[GGA-PBEsol] Ag3InSn2 [P6/mmm]: mass per unit volume = 8.129 g/cm3, average nearest-neighbor distance = 2.890 Å, a-axis lattice constant = 5.736 Å, c = 4.845 Å, ⟨d_NN⟩ (Ag site, 10-fold coordination) = 2.895 Å
[r²SCAN] WPt5 [Amm2]: mass per unit volume = 20.86 g/cm3, average nearest-neighbor distance = 2.732 Å, a-axis lattice constant = 4.556 Å, b-axis length = 2.793 Å, c = 14.50 Å, ⟨d_NN⟩ (Pt site, 12-fold coordination) = 2.797 Å
[GGA-PBEsol] Ag8Al [C2/m]: mass per unit volume = 9.958 g/cm3, c = 4.077 Å, β angle of the conventional unit cell = 115.4 °
[HSE] ordered ZnSe0.25S0.25Te0.5 [Fmm2]: mass per unit volume = 5.197 g/cm3, average nearest-neighbor distance = 2.467 Å
[r²SCAN] CaCrCl6 [R-3] (remark: doubtful: two programs disagree under PBEsol): mass per unit volume = 2.635 g/cm3, a-axis lattice constant = 6.266 Å
[r²SCAN] RbKNaP [P63mc]: mass per unit volume = 2.306 g/cm3, average nearest-neighbor distance = 3.256 Å, a-axis lattice constant = 5.244 Å, c = 10.79 Å, ⟨d_NN⟩ (P site, 3-fold coordination) = 3.028 Å
[r²SCAN] HfCo5 [Cmmm]: mass per unit volume = 10.72 g/cm3, average nearest-neighbor distance = 2.451 Å, a-axis lattice constant = 3.589 Å, b-axis length = 11.13 Å, c = 3.669 Å, ⟨d_NN⟩ (Co site, 12-fold coordination) = 2.575 Å
[HSE] ordered Ba0.5Ca0.5Sc2O4 [F-43m]: mass per unit volume = 4.043 g/cm3, average nearest-neighbor distance = 2.165 Å, a-axis lattice constant = 9.272 Å, ⟨d_NN⟩ (Ca site, 4-fold coordination) = 2.268 Å
[GGA-PBEsol] KLuTe2 [R-3m]: mass per unit volume = 5.875 g/cm3, average nearest-neighbor distance = 3.127 Å, a-axis lattice constant = 4.349 Å, c = 24.29 Å, ⟨d_NN⟩ (Lu site, 6-fold coordination) = 3.017 Å
[r²SCAN] FeIr2Al4 [I4/mmm]: mass per unit volume = 9.095 g/cm3, average nearest-neighbor distance = 2.533 Å, a-axis lattice constant = 5.842 Å, c = 5.865 Å, ⟨d_NN⟩ (Ir site, 8-fold coordination) = 2.533 Å
[r²SCAN] Sn6Te5Se [C2/m]: mass per unit volume = 6.290 g/cm3, average nearest-neighbor distance = 3.103 Å, a-axis lattice constant = 7.727 Å, b-axis length = 13.40 Å, c = 7.732 Å, β angle of the conventional unit cell = 109.5 °
[r²SCAN] MnMoPtNi [Pmmm] (remark: doubtful): mass per unit volume = 12.27 g/cm3, average nearest-neighbor distance = 2.659 Å, a-axis lattice constant = 3.659 Å, b-axis length = 3.859 Å, c = 3.879 Å, ⟨d_NN⟩ (Mn site, 12-fold coordination) = 2.687 Å